Calculated properties

The band of the antisymmetric N-H stretch of NH2 bonded to Hf and Si (mixed with the N-H stretch of weakly hydrogen-bonded NH bonded to two Si; one mode per cell) at the reacting site after the step N-H* + Hf(NEtMe)4 → N-Hf(NEtMe)3* + HNEtMe on (0001) surface of β-Si$_{3}$N$_{4}$ bearing 6.0 NH$_{2}$ and 6.0 NH per square nanometer (1.5 nm² supercell) was studied in r²SCAN+rVV10 (remark: such values missed their lab check in r2SCAN+rVV10; the product may have lower forms), where its harmonic frequency equals 3526 cm⁻¹ and its vibrational wavenumber in the harmonic approximation with hydrogen exchanged for deuterium equals 2592 cm⁻¹. Within r²SCAN + T-matrix and Boltzmann transport, a Zr-for-Si substitution (Zr$_{Si}$) in 4H-SiC (space group #186) (polytype 4H, quasicubic silicon site, 1×10^20 charge-neutral defects per cm³, mean over all directions) (remark: this method missed its lab check) is found to have a lattice thermal conductivity at 300 K with a boundary scattering length of 20 nm of 25.5 W/mK, a lattice thermal conductivity at 300 K with a boundary scattering length of 100 nm of 53.2 W/mK and a lattice thermal conductivity at 300 K with a boundary scattering length of 1000 nm of 85.2 W/mK. Within ωB97M-V//ωB97X-D3(BJ), the gas-phase dissociation Pd(allyl)(OH)⁻ → Pd(OH)⁻ + allyl (remark: not checked against measurements) is found to have an E$_{diss}$ at 0 K of 2.36 eV. A Ti-for-Si substitution (Ti$_{Si}$) in zircon-type HfSiO$_{4}$ was studied in r²SCAN with HSE06 band edges (remark: less sure for a partly filled d or f shell; the carriers may be the host's own; a charge may not be stable; the host's gap may be too narrow; this method missed its lab check), where its (-/2-) defect level above the top of the valence band equals 6.84 eV and its (-/2-) defect level below the bottom of the conduction band equals 0.41 eV. Hf–N bond cleavage in Hf(OH)$_{3}$-NH$_{2}$ (a cluster model of an oxidized hafnium nitride surface) by OH⁻ in aqueous solution (3 additional explicit water molecules, 1 M etchant, hydrolysis) was studied in r²SCAN-D4/SMD//B3LYP-D4 (remark: this method missed its lab check; the change with temperature is unreliable; the metal has fewer neighbors than in many solids, so may react far more easily than its film; the metal may hold too few waters; ωB97M-V's barriers on metals are below measured ones), where its log10 of the per-bond transition state theory rate in s⁻¹ at 80 °C in 1 M etchant equals 6.3. The reaction HfCl4 → HfCl4* (between the inhibitors) at a full inhibitor layer of trimethoxy(propyl)silane (bound by Si(nPr)(OMe)3 + H* → SiC5H13O2* + CH4O; 2.0 per nm²) on OH-terminated amorphous TiO$_{2}$ (4.1 OH nm⁻²) (cell footprint 1.46 nm², gas pressure set to 10 Pa) was studied in transition-state theory on r²SCAN+rVV10 (remark: not checked against measurements; from a constrained structure, not a true saddle; one patch of a glass that a learned potential made; the top may be a constrained point on the way into the layer; with estimated vibrations), where its log10 of the frequency factor for reaction of the adsorbed molecule in s⁻¹ at 250 °C equals 13.5 and its log10 of the rate constant from the adsorbed state in s⁻¹ at 250 °C equals 3.8. Within HSE06, the S–C complex (S$_{Si}$–C$_{i}$) in diamond cubic Si (charge +1, spin 1/2, about Cs symmetry, nucleus: Si with 1 C at 1.89 Å and 3 Si at 2.34 to 2.43 Å, 1.89 Å from the atom with the most spin) (remark: the isotropic part lacks core polarization) is found to have a ²⁹Si principal hyperfine coupling constant (smallest in magnitude) of 31.8 MHz, an intermediate-magnitude principal value of the ²⁹Si hyperfine tensor of 32.9 MHz and a ²⁹Si principal hyperfine coupling constant of largest magnitude of 35.3 MHz. hexagonal Lu$_{5}$Tl$_{3}$ (space group #193) (crystal structure from r2SCAN) was studied in r2SCAN, where its ⟨v$_{F}$⟩ equals 2.22 ×10⁵ m/s. Within r²SCAN with HSE06 band edges + a polaron self-interaction correction, a Be-for-Si substitution (Be$_{Si}$) in orthorhombic Si$_{2}$ON$_{2}$ (space group #36) (remark: an unsure finite-size correction; a charge may not be stable; such peaks were too low in GaN) is found to have a luminescence band maximum for radiative capture of an electron by the defect with charge -1 of 2.94 eV. Within r²SCAN + harmonic transition-state theory, a Si dangling bond (backed by three Si) near the interface of HfO2/SiO2 on Si(001) (0.6 Å into the Si from interface 4, the lower (001) face of Si against SiO2, total charge 0, reaction: Si-H → bare Si + H on a nearby anion) (remark: one path at one site in one model; only H's modes are counted; no tunnelling; the same calculation in HSE06 missed its lab check) is found to have a k$_{f}$,H/k$_{f}$,D at 125 °C of 0.7 and a k$_{f}$,H/k$_{f}$,D at 400 °C of 1.0. Adsorbed atomic O on the (111) surface of Rh (space group Fm-3m) (unreconstructed, with the A step (close-packed, with a square microfacet), on the vicinal (557) surface with terraces 13.1 Å wide, one O per 8.0 Å of step, with O at the step, in an fcc hollow, bonded to 1 Rh of the terrace and 2 Rh of the step's foot) was studied in PBEsol (remark: not checked against measurements; on a coarse k-mesh; may be a saddle), where its relative energy ΔE with respect to the preferred site at the step equals 0.58 eV. an additional O atom in a-Ta$_{4}$N$_{5}$ (avg. across cells) was studied in r²SCAN on a learned potential's geometries (remark: a lower path may have been missed; a learned potential made the glass), where its mean hop length along the easiest endless path equals 1.5 Å.